First-principles data

Ni3PtSi4 (P2_1/m, no. 11) by r²SCAN => density 7.89 g/cm³, energy above competing phases 6 meV/atom, cohesive energy 5.32 eV/atom, states at Fermi level 0.27 per eV per atom
Cu2BeGeSe4 (I-42m) by r²SCAN => density 5.36 g/cm³, energy above competing phases 36 meV/atom, cohesive energy 3.63 eV/atom
kanonaite (MnAlSiO5) by r²SCAN => density 3.44 g/cm³, energy above competing phases -13 meV/atom, cohesive energy 6.05 eV/atom
Ta2B (P-3m1, no. 164), no spin by r²SCAN => density 14.24 g/cm³, cohesive energy 7.75 eV/atom, states at Fermi level 0.726 per eV per atom; vs experiment: Ta2B (I4/mcm): density = 15.16 g/cm³ (X-ray)
ScSe2S (Cmcm, no. 63) by r2SCAN+rVV10 => density 4.86 g/cm³, energy above competing phases 95 meV/atom, cohesive energy 4.41 eV/atom, states at Fermi level 0.14 per eV per atom
Hf3B3C (Cmcm) by r2SCAN+rVV10 => density 11.97 g/cm³, energy above competing phases 36 meV/atom, cohesive energy 7.68 eV/atom, states at Fermi level 0.25 per eV per atom
CrCd4Zn3Sn8Sb16 (I-4, no. 82) by r2SCAN+rVV10 => density 5.68 g/cm³, energy above competing phases 39 meV/atom, cohesive energy 2.73 eV/atom, states at Fermi level 0.13 per eV per atom
Ta44WB90 (C2/m, no. 12) by r²SCAN => density 12.32 g/cm³, energy above competing phases 71 meV/atom, cohesive energy 7.45 eV/atom, states at Fermi level 0.31 per eV per atom
CaBi4O9 (P2/c, no. 13) by r²SCAN => density 8.23 g/cm³, energy above competing phases 26 meV/atom, cohesive energy 4.04 eV/atom
Cu2MgSiS4 (Pmn2_1, no. 31) by r²SCAN => density 3.44 g/cm³, energy above competing phases 1 meV/atom, cohesive energy 4.09 eV/atom; vs experiment: density = 3.392 g/cm³ (orthorhombic, from X-ray cell)
Hf2TaC3 (Pnma, no. 62) by r²SCAN => density 13.29 g/cm³, energy above competing phases 9 meV/atom, cohesive energy 8.24 eV/atom, states at Fermi level 0.22 per eV per atom
Sr7Nb6O21 (R-3, no. 148) by PBEsol => density 5.62 g/cm³, energy above competing phases -2 meV/atom, states at Fermi level 0.11 per eV per atom
SiAs4Se8 (P1, no. 1) by r2SCAN+rVV10 => density 4.68 g/cm³, energy above competing phases 53 meV/atom, cohesive energy 3.14 eV/atom
Sr5W3O14 (Aea2) by r²SCAN => density 6.39 g/cm³, energy above competing phases 68 meV/atom, cohesive energy 6.18 eV/atom
weberite-type Pr3NbO7 by r²SCAN => density 6.47 g/cm³, energy above competing phases -14 meV/atom
Nd5Bi3 (P63/mcm) by r2SCAN+rVV10 => density 8.86 g/cm³, energy above competing phases -19 meV/atom, states at Fermi level 0.81 per eV per atom